Calculated properties

Calculations on zirconium ruthenium nitride (ZrRuN) [Pmn2_1] with DFT (PBE) yield a mass density of 8.446 g/cc, an average nearest-neighbor distance of 2.128 Å, an a-axis lattice constant of 3.237 Å, a cell parameter along the b axis of 4.987 Å, a c-axis length of 5.025 Å and a mean distance between the ruthenium site and the 3 closest atoms of 2.084 Å.
With DFT (PBEsol), we obtain for Al2AsSb [P-4m2] (+3% biaxial strain in the (001) plane) (remark: without LO-TO splitting) an ω_max(Γ) of 338 cm^-1.
Calculations on ordered ZnS0.5Se0.5 [P3m1] with DFT (r2SCAN) yield a lowest ω_opt(Γ) (< 0 if imaginary) of 63.64 cm^-1.
With SCAN, we obtain for magnesium zinc mercury telluride (MgZnHgTe3) [Imm2] (+2% biaxial strain parallel to (001), zero out-of-plane strain) a CBM effective mass of 0.07 m₀.
Calculations on yttrium iron oxide (Y3FeO6) [Cmc2_1] with PBE+U yield a largest local magnetic moment (spin contribution) of 4.170 Bohr magnetons.
With hybrid DFT (HSE06), we obtain for a sheet of tin zirconium sulfide (Sn2ZrS6) (in the Sn2GeS6 lattice) an ionization potential (IP) of 7.32 eV.
Calculations on Ni2In-type CaH2 [P63/mmc] with DFT (PBE) yield a calculated E_gap of 0.68 eV.
Calculations on lithium bismuth niobium oxide (Li2BiNbO6) [Amm2] ([010] axis strained by +3%, remaining dimensions unchanged) with LAK yield a directionally averaged hole effective mass (harmonic mean) of 3.081 m₀.